Calculated properties

## amorphous-phase Ga₂O₃, O atom (bonded to 3 Ga at 1.82 to 1.95 Å), defect-free, quenched sample 5
r2SCAN with semicore states results
remark: such values missed their lab check; a learned potential made the glass
quadrupole coupling C_Q of ¹⁷O: 6.56 MHz

## gaseous Zr(OtBu), name: (tert-butoxo)zirconium
binary-encounter-Bethe (BEB) theory on G0W0 levels//ωB97X-D3(BJ) results
remark: not checked against measurements
total electron-impact ionization cross section at 8 eV: 1.83 Å²
total electron-impact ionization cross section at 10 eV: 3.43 Å²
total electron-impact ionization cross section at 12 eV: 4.78 Å²
total electron-impact ionization cross section at 15 eV: 7.02 Å²
total electron-impact ionization cross section at 20 eV: 11.1 Å²
total electron-impact ionization cross section at 30 eV: 16.3 Å²

## interstitial N near the interface of SiO2 on Si3N4, 1.1 Å into the amorphous SiO2 from interface 2, bonded to 1 N + 1 Si at charge +1, bonded to 3 Si at charge -3
hybrid DFT (HSE06) results
remark: one site in one model; a metastable level; includes a wider rearrangement of the stack; the defect moves or rebonds away from this site; not converged with the cell's size; this method missed its lab check; includes rebonding
mass-weighted displacement ΔQ between the charge states (-1/-2): 13.0 amu^½ Å

## RhAl (Pm-3m), W on Al's site, rich limits set by the pure elements or spontaneous vacancies, ignoring other compounds
RPBE on r2SCAN geometries results
remark: not checked against measurements
solution energy (Rh-rich, W from bulk W): 1.69 eV
solution energy (Al-rich, W from bulk W): 3.27 eV

## (101)-oriented alpha-cristobalite SiO₂ with 4.9 Q3 Si-OH surface sites per nm², band of the antisymmetric deformation of CH3 bonded to O (2 modes per cell) at the reacting site after the step O-H* + SiMe3(OMe) → O-SiMe2(OMe)* + CH4, 1.6 nm² cell
rev-vdW-DF2 results
remark: not checked against measurements; the product may have lower forms
infrared intensity (per cell, field normal to the surface): 1.2 km/mol

## aqueous cleavage of the Si-Si bond of SiH₂(NH₂)-SiH₃ (a cluster model of silicon-rich nitride) by HF₂⁻, 3 further explicit waters, etchant at 1 mol/L, associative path
ωB97M-V/SMD//B3LYP-D4 results
remark: this method missed its lab check
Gibbs energy of the third intermediate relative to the separated reactants (with the bond broken and a new group on the center, 25 °C): -8.7 kJ/mol
Gibbs energy of the fourth transition state relative to the separated reactants (H transfer, 25 °C): 11.4 kJ/mol
Gibbs energy of the product complex relative to the separated reactants (25 °C): -130.9 kJ/mol

## amorphous indium-zinc oxide (2:1 In:Zn), Zn atom (bonded to 4 O; 2.98 Å from the defect) at interstitial H (charge +1; as a hydroxyl; nearest metals Zn at 2.4 Å, Zn at 2.5 Å, In at 2.6 Å, Zn at 2.6 Å and Zn at 3.0 Å)
DFT (r2SCAN) results
remark: not checked against measurements; a learned potential made the glass; without the cell's charged background, about 0.2 eV higher per unit of positive charge; with the core hole its sign may differ
initial-state Zn 1s binding-energy shift (relative to its element's mean in the defect-free film): 0.46 eV
initial-state Zn 1s binding-energy shift (relative to the same atom without the defect): 0.16 eV

## pristine molybdenum (110) substrate, C atom (in C8H20N2Si; bonded to 2 H, N and C; C-N 1.49 Å, C-C 1.52 Å) of reacted SiH2(NEt2)2 (split into C8H21N2Si (on Mo) and H (on Mo)), coverage 0.65 per nm²
r2SCAN on r2SCAN+rVV10 geometries results
remark: other products may be lower
Bader charge of C (ground state): 0.38 e
Bader charge of C (with the core hole, counting its charge): -0.75 e
adsorbate's gain of Bader electrons with the core hole (which overstates the charge transfer): 0.58

## Si (Fd-3m), O on Si's site at the Frank partial of interstitial type, Burgers vector 1/3⟨111⟩, line along ⟨110⟩, fault plane (111), core structure: 5/7 ring, with every atom fourfold, one defect per 15.4 Å of line
DFT (r2SCAN) results
remark: this method missed its lab check
binding energy to the dislocation (positive if they attract, Fermi level 0.16 eV above the valence band): 2.14 eV
binding energy to the dislocation (positive if they attract, Fermi level 0.42 eV above the valence band): 2.14 eV

## polar orthorhombic hafnium oxide (Pca2₁), nitrogen–strontium defect pair (N_O–Sr_Hf), in its lowest form at each charge
DFT (r2SCAN) results
remark: the supercell may bias an open shell's anisotropy; not checked against measurements
lowest principal value of the elastic dipole (positive if it expands the crystal) (charge 0): 17.9 eV
middle principal value of the elastic dipole (positive if it expands the crystal) (charge 0): 21.4 eV
highest principal value of the elastic dipole (positive if it expands the crystal) (charge 0): 27.6 eV

## zinc oxide (ZnO), copper–sodium defect pair (Cu_Zn–Na_Zn), charge 0, spin 1, about Cs symmetry, nucleus: Zn with 4 O at 1.95 to 2.03 Å, 3.22 Å from the atom with the most spin, mean of 2 alike
PBEsol on HSE06 geometries results
remark: the isotropic part lacks core polarization
isotropic ⁶⁷Zn hyperfine coupling a: -2.40 MHz
axial ⁶⁷Zn hyperfine coupling b (A∥ = a + 2b): 0.50 MHz

## vapor-phase ligand metathesis of BCl(CH₂CH₃)₂ with Zn(C₂H₅)₂ giving B(CH₂CH₃)₃ and Zn(C₂H₅)Cl
ωB97X-D3(BJ) results
B-Cl distance (reacting bond in the first reactant): 1.78 Å
B-Cl Mayer bond order (reacting bond in the first reactant): 1.27
Hirshfeld charge on the B in the first reactant: 0.19 e
Zn-C distance (reacting bond in the second reactant): 1.96 Å
Zn-C Mayer bond order (reacting bond in the second reactant): 0.97
Hirshfeld charge on the Zn in the second reactant: 0.48 e